Calculated properties

Formula, Symmetry, System, Method, Result
Mn2CoNi, P2/m, (001) in-plane biaxial strain of +2.4%, MEAM (force field), "energy relative to the unstrained cell 11.25 meV/atom; mean in-plane stress, positive in tension 6.123 GPa"
Pb2SiSe4, P2_1/c, (001) in-plane biaxial strain of +1.5%, PBEsol, "energy relative to the unstrained cell 0.772 meV/atom; mean in-plane stress, positive in tension 0.329 GPa; hole mass (harmonic mean over directions) 0.639 m_e"